DFT results

crystal; system; theory; remark; reaction energy (from the separated reactants to the adsorbed products, with the surface annealed) [eV]
bare Mo(110); "reaction SiMe2(nBu)(NMe2) → C8H20NSi* + H* (by C-H scission; SiMe2(nBu)(NMe2) = butyl(dimethylamino)dimethylsilane), 1.12 nm² cell"; RPBE//r2SCAN+rVV10; not checked against measurements; 0.02